Simulation summary

At the PBEsol level, B3AlP4 (space group No. 156) shows a compression modulus of 127 GPa.
At the PBEsol level, rock-salt barium sulfide (P = 2 GPa) shows a compression modulus of 55 GPa. As measured, BaS (Fm-3m) at ambient pressure has a bulk modulus of 55.6 GPa.
According to PBEsol, rock-salt TiN (space group Fm-3m) has a compression modulus of 300 GPa. Measurements on it find a bulk modulus of 277 GPa.
According to optB88-vdW, cubic SrF2 (space group Fm-3m) has a compression modulus of 73 GPa. Experiment gives it a bulk modulus of 74 GPa.
At the PBEsol level, LiBC (lithium borocarbide) (space group No. 194) (+0.5% axial strain in the [1-100] direction) shows a compression modulus of 154 GPa.
At the PBEsol level, wurtzite zinc selenide (space group No. 186) shows a compression modulus of 65 GPa. As measured, ZnSe (F-43m) has a bulk modulus of 64 GPa.
According to PET-OMat-S (machine-learned potential), InSn3 (space group I4/mmm) has a compression modulus of 41 GPa.
At the PET-OMAD-S (machine-learned potential) level, ordered Cs0.25K0.75Br (space group No. 221) shows a compression modulus of 13 GPa.
At the PBEsol level, Al3PN2 (space group P3m1) shows a compression modulus of 129 GPa.
According to PBEsol, CaGeO3 (calcium metagermanate) (space group No. 167) has a compression modulus of 74 GPa. In the lab, CaGeO3 (GdFeO3-type perovskite, Pnma) shows a bulk modulus of 194 GPa (isothermal, from high-pressure compression).
At the MACE-MPA-0 (machine-learned potential) level, TiAgAl (space group No. 107) shows a compression modulus of 116 GPa.
According to PBEsol, Mg4AgAu3 (space group No. 229) has a compression modulus of 89 GPa.
At the PBEsol level, 3C-silicon carbide (space group No. 216) (+2% axial strain in the [110] direction) shows a compression modulus of 210 GPa. Experiment gives unstrained SiC (cubic, F-43m) a bulk modulus of 225 GPa.
At the LAK level, GaYN2 (space group No. 115) shows a compression modulus of 134 GPa.
At the SevenNet-0 (machine-learned potential) level, CoCuAl3 (space group No. 156) shows a compression modulus of 121 GPa.
At the PET-OMAD-S (machine-learned potential) level, NbO (niobium monoxide) (space group No. 221) (P = 1.5 GPa) shows a compression modulus of 243 GPa.